First-principles data

crystal	system	method	remark	E_vac − E_CBM [eV]
bismuth iodide (BiI3)	isolated sheet	PBE+D3	-	4.03
platinum sulfide (PtS2)	isolated sheet, +2% in-plane biaxial strain	HSE	-	4.45
BiGaTe3	sheet, on the lattice of BiSbTe3	DFT-LDA	doubtful	4.52
tungsten molybdenum sulfide (WMoS4)	isolated sheet, +1% in-plane biaxial strain	DFT-LDA	-	4.32
SnHf3SSe7	isolated sheet	GGA-PBEsol	-	5.57
Ga3Se2S	sheet	GGA-PBE	-	3.99
ZrSSe	isolated sheet, constrained to the PtSSe lattice	HSEsol	doubtful	5.10
Sb4S3SeTe2	sheet, +1% uniaxial strain along a shortest lattice vector	GGA-PBEsol	doubtful	4.64
BiSbTe3	isolated sheet	GGA-PBEsol	-	4.39
SnSSe	isolated sheet	HSEsol	doubtful	5.30
CaH2O2	isolated sheet, +3% in-plane biaxial strain	GGA-PBEsol	-	0.40
BN	isolated sheet	SCAN	-	0.83
hafnium selenide (HfSe2)	isolated sheet	HSE	-	4.78
Pb3GeSSe2Te	isolated sheet, uniaxial strain of +0.75% parallel to the shortest primitive vector	GGA-PBE	doubtful	3.54
SbInSe2Te	sheet	GGA-PBEsol	doubtful	4.95
PtSSe	isolated sheet	GGA-PBE	-	4.40
lead oxide (PbO)	isolated sheet, ΔL/L_0 = +3% along the in-plane direction orthogonal to a shortest lattice vector, other dimensions clamped	rSCAN	-	2.04
GeSnS2Se2	isolated sheet	HSEsol	-	5.42
MoSeTe	sheet, +1% biaxial strain in its plane	GGA-PBEsol	doubtful	4.26
tungsten telluride (WTe2)	isolated sheet	RPBE	-	3.60
GeSb2SeTe3	sheet, +1.5% biaxial strain in its plane	GGA-PBEsol	doubtful	5.08
Sb2O3	sheet	r²SCAN	-	1.97
Bi2Ga2SeTe2S3	sheet	PBE+D4	doubtful	4.81
GeSe	isolated sheet, uniaxial strain of -1% in the sheet plane, transverse to the shortest primitive vector	DFT-LDA	-	3.64